Computed values

r2SCAN+rVV10 run on Hf3TiN2Cl4 (space group P3m1) finished: width of the hyperbolic range of photon energy = 1.20 eV, chroma C* = 10, lightness L* = 71, redness a* = -2, yellowness b* = 10, least plasma energy over polarisations = 0.34 eV
r2SCAN+rVV10 run on Hf4NiP2Te2 (space group P-3m1, no. 164) finished: width of the hyperbolic range of photon energy = 0.00 eV, chroma C* = 11, lightness L* = 76, redness a* = 0.00, yellowness b* = 11, least plasma energy over polarisations = 1.96 eV
r2SCAN+rVV10 run on Nb6MoPd (space group R-3m) finished: width of the hyperbolic range of photon energy = 0.00 eV, chroma C* = 7, lightness L* = 85, redness a* = 1, yellowness b* = 7, least plasma energy over polarisations = 5.78 eV
r2SCAN run on CsNaAu (space group Cmcm, no. 63) finished: width of the hyperbolic range of photon energy = 0.08 eV, chroma C* = 25, lightness L* = 50, redness a* = 20, yellowness b* = 15, least plasma energy over polarisations = 1.88 eV
r2SCAN+rVV10 run on Lu2NiSn6 (space group Cmmm) finished: width of the hyperbolic range of photon energy = 0.00 eV, chroma C* = 4, lightness L* = 83, redness a* = -1, yellowness b* = 4, least plasma energy over polarisations = 3.57 eV
r2SCAN+rVV10 run on SrNiIn4 (space group Cmcm, no. 63) finished: width of the hyperbolic range of photon energy = 0.00 eV, chroma C* = 3, lightness L* = 84, redness a* = 1, yellowness b* = 3, least plasma energy over polarisations = 3.97 eV
r2SCAN run on BaNb7O9 (space group P4/mmm) finished: width of the hyperbolic range of photon energy = 0.01 eV, chroma C* = 7, lightness L* = 73, redness a* = -2, yellowness b* = 7, least plasma energy over polarisations = 1.54 eV
r2SCAN run on Ca3GaN (space group Pm-3m, no. 221) finished: width of the hyperbolic range of photon energy = 0.00 eV, chroma C* = 14, lightness L* = 55, redness a* = -1, yellowness b* = 14, least plasma energy over polarisations = 3.65 eV
r2SCAN run on NbPt2 (space group Immm) finished: width of the hyperbolic range of photon energy = 0.00 eV, chroma C* = 2, lightness L* = 78, redness a* = 2, yellowness b* = -1, least plasma energy over polarisations = 3.82 eV
r2SCAN run on CaHgGe (space group P63/mmc, no. 194) finished: width of the hyperbolic range of photon energy = 0.00 eV, chroma C* = 7, lightness L* = 81, redness a* = -6, yellowness b* = 4, least plasma energy over polarisations = 0.78 eV
r2SCAN+rVV10 run on LiIn3Bi (space group I4mm, no. 107) finished: width of the hyperbolic range of photon energy = 0.00 eV, chroma C* = 0.00, lightness L* = 93, redness a* = 0.00, yellowness b* = 0.00, least plasma energy over polarisations = 5.39 eV
r2SCAN+rVV10 run on YBiTe6 (space group Amm2, no. 38) finished: width of the hyperbolic range of photon energy = 1.03 eV, chroma C* = 4, lightness L* = 80, redness a* = 4, yellowness b* = -1, least plasma energy over polarisations = 0.31 eV
r2SCAN run on Nb5Ga3 (space group I4/mcm, no. 140) finished: width of the hyperbolic range of photon energy = 0.00 eV, chroma C* = 1, lightness L* = 78, redness a* = -1, yellowness b* = -1, least plasma energy over polarisations = 2.07 eV
r2SCAN run on TiAlB4 (space group P6/mmm) finished: width of the hyperbolic range of photon energy = 0.00 eV, chroma C* = 1, lightness L* = 74, redness a* = 0.00, yellowness b* = 0.00, least plasma energy over polarisations = 5.13 eV
r2SCAN run on Sr2Mg2Rh (space group P21/m, no. 11) finished: width of the hyperbolic range of photon energy = 0.00 eV, chroma C* = 5, lightness L* = 80, redness a* = -2, yellowness b* = 4, least plasma energy over polarisations = 2.60 eV
r2SCAN run on LiMgGa (space group Cmcm, no. 63) finished: width of the hyperbolic range of photon energy = 0.00 eV, chroma C* = 8, lightness L* = 82, redness a* = 1, yellowness b* = -8, least plasma energy over polarisations = 6.11 eV
r2SCAN+rVV10 run on BaPb2 (space group P-3m1, no. 164) finished: width of the hyperbolic range of photon energy = 0.00 eV, chroma C* = 2, lightness L* = 77, redness a* = -1, yellowness b* = -1, share of sunlight that a flat surface absorbs = 50 %
r2SCAN+rVV10 run on Ba2BiSb2 (space group Immm, no. 71) finished: width of the hyperbolic range of photon energy = 0.39 eV, chroma C* = 2, lightness L* = 74, redness a* = 2, yellowness b* = -2, least plasma energy over polarisations = 0.94 eV
r2SCAN run on Sc3ZnC (space group Pm-3m) finished: width of the hyperbolic range of photon energy = 0.00 eV, chroma C* = 9, lightness L* = 76, redness a* = -8, yellowness b* = -5, least plasma energy over polarisations = 2.38 eV
r2SCAN run on C14 HfAl2 (space group P63/mmc) finished: width of the hyperbolic range of photon energy = 0.00 eV, chroma C* = 1, lightness L* = 79, redness a* = -1, yellowness b* = 0.00, least plasma energy over polarisations = 2.26 eV
r2SCAN+rVV10 run on PbNb2CF2 (space group P-3m1) finished: width of the hyperbolic range of photon energy = 1.07 eV, chroma C* = 6, lightness L* = 82, redness a* = 2, yellowness b* = 5, least plasma energy over polarisations = 0.20 eV
r2SCAN+rVV10 run on PdTe4Se3 (space group R-3m, no. 166) finished: width of the hyperbolic range of photon energy = 0.00 eV, chroma C* = 1, lightness L* = 94, redness a* = -1, yellowness b* = 1, least plasma energy over polarisations = 6.40 eV
r2SCAN run on NaPo6Te2 (space group R-3, no. 148) finished: width of the hyperbolic range of photon energy = 0.00 eV, chroma C* = 2, lightness L* = 90, redness a* = 0.00, yellowness b* = 2, least plasma energy over polarisations = 3.68 eV
r2SCAN run on YAu3 (space group Pmmn, no. 59) finished: width of the hyperbolic range of photon energy = 0.00 eV, chroma C* = 12, lightness L* = 82, redness a* = 0.00, yellowness b* = 12, least plasma energy over polarisations = 4.35 eV